Simulation summary

1. WCrB (tungsten chromium boride) (Immm), (100) surface plane, 6.1 Å film: DFT (r2SCAN) average nearest-neighbor distance ⟨d_NN⟩ 2.085 Å, geometric slab thickness excluding atomic radii 4.573 Å, minimum interatomic distance 1.708 Å
2. LaTaSi₃ (lanthanum tantalum silicide) (P6₃/mmc), (112̄0) surface plane, 6.2 Å film: DFT (r2SCAN) E_vac − E_F 4.53 eV
3. Y₂InN (yttrium indium nitride) (Cmcm), (110) surface plane, 10.3 Å film: DFT (LDA) E_vac − E_F 2.45 eV
4. (100) ordered Mg₀.₂Hg₀.₈Se surface (I4̄m2), 8.7 Å film: hybrid DFT (HSE06) computed E_g (direct) 1.520 eV
5. YRh₃P (yttrium rhodium phosphide) (I4mm), (100) surface plane, 5.9 Å film: hybrid DFT (HSE06) mean density of states in a window of roughly ±0.2 eV centred on E_F 0.309 states/eV per atom
6. intermetallic Zr₂PdAl₃ (P6₃/mmc): GAM (remark: doubtful: it includes the strain energy of another functional's geometry) E_f -0.68 eV/atom
7. Sn₂Ge₅ (tin germanide) (Cm): OFR2 mean density of states in a window of roughly ±0.4 eV centred on E_F 0.075 states/eV per atom
8. Hf₂ZrS₃Se₃ (P31m), two-dimensional structure, 1 layer: rVV10 EA 5.16 eV
9. Ta2Pd4Ag2Hg (Cm): vdW-DF mean density of states in a window of roughly ±0.4 eV centred on E_F 0.505 states/eV per atom
10. CuAlSeTe (Cc): WC computed E_g (direct) 1.111 eV
11. W3Mo2S10 (Cm), sheet, 2 layers: DFT (LDA) (remark: doubtful) ionization potential (IP) 5.43 eV
12. Hf₅Si₃ (hafnium silicide) (P6₃/mcm), In atom occupying a Hf lattice site (15-fold site), 1 in 20: hybrid DFT (HSE06) substitution energy 2.25 eV
13. intermetallic IrIn₆ (P4/mmm), Ni atom occupying an Ir lattice site, 1 in 4: hybrid DFT (HSE06) substitution energy 0.41 eV
14. intermetallic PtCu₆Zn (P4/mmm): hybrid DFT (HSE06) mean density of states in a window of roughly ±0.4 eV centred on E_F 0.202 states/eV per atom
15. NaRuBi2O6 (P21/c): PBEsol+DMFT (remark: not the ground state) largest persistent d-electron local moment in the paramagnet 2.329 Bohr magnetons, maximum short-time (τ = 0) d-shell moment 2.641 Bohr magnetons
16. Sn2Pt3S3Se7 (P3m1), In substituting for Sn (next to 6 Se), 1 in 6: r2SCAN+rVV10 mean density of states in a window of roughly ±0.4 eV centred on E_F 0.178 states/eV per atom
17. MgZn3SSe3 (Cm), (010) surface, 8.0 Å film: hybrid DFT (HSE06) computed band gap 3.37 eV
18. Ti₄SiN₂ (Cmcm): HSE12s mean density of states in a window of roughly ±0.4 eV centred on E_F 0.381 states/eV per atom
19. intermetallic Ir₂Rh, film with its surfaces parallel to the (001) planes, about 11 Å thick, with Ag for the outermost Rh: hybrid DFT (HSE06) mean density of states in a window of roughly ±0.2 eV centred on E_F 0.880 states/eV per atom
20. BaRu₂Ge₂ (barium ruthenium germanide) (Fddd): BEEF-vdW mean density of states in a window of roughly ±0.2 eV centred on E_F 0.296 states/eV per atom
21. La₂CoSi (lanthanum cobalt silicide) (R3m), (112̄0) surface plane, 10.1 Å film: SevenNet-l3i5 (machine-learned potential) surface energy 0.90 J m⁻²
22. CaMg₂AsSb (P3m1): hybrid DFT (HSE06) computed E_g (direct) 1.686 eV
23. (112̄0) intermetallic Fe₂Co₃Pd₃ surface (P3m1), 6.6 Å film: DFT (r2SCAN) E_vac − E_F 4.31 eV
24. MgSc₂MnO₆ (magnesium scandium manganese oxide) (R3̄): hybrid DFT (HSE06) computed band gap 4.12 eV
25. intermetallic TiAu₄Zn₃ (P4/mmm), neutral vacancy on the Ti sublattice, 32-atom cell: N12 mean density of states in a window of roughly ±0.4 eV centred on E_F 0.525 states/eV per atom
26. AuAg4In (P3m1): DFT (r2SCAN) volume 18.3 A^3/atom
27. platinum dialuminide, film with its surfaces parallel to the (311) planes, about 7 Å thick: hybrid DFT (HSE06) mean density of states in a window of roughly ±0.2 eV centred on E_F 0.435 states/eV per atom
28. Ba₄Ir₂O₉ (barium iridium oxide) (P3̄m1), Cl atom occupying an O lattice site (5-fold site), 1 in 18: DFT (PBEsol) substitution energy 0.59 eV
29. intermetallic Ir₂RhPt (P4/mmm), neutral Pt-on-Ir antisite defect, 32-atom cell, from the pure elements: DFT (r2SCAN) formation enthalpy -0.13 eV
30. CaY₂ZrO₆ (calcium yttrium zirconium oxide) (R3), Lu atom occupying an Y lattice site (site 2 of 2), 1 in 8: DFT (PBEsol) substitution energy 0.16 eV
31. ordered InSbSe₀.₅Te₂.₅ (Cm), neutral interstitial In, 30-atom cell, from the pure elements: PET-MAD-S 1.6 (machine-learned potential) (remark: doubtful: it includes the strain energy of another functional's geometry) formation enthalpy 0.30 eV
32. RhAl6Ge2 (P31m), neutral Rh-on-Ge antisite, 54-atom cell, from the pure elements: hybrid DFT (HSE06) (remark: doubtful: it includes the strain energy of another functional's geometry) formation enthalpy -2.67 eV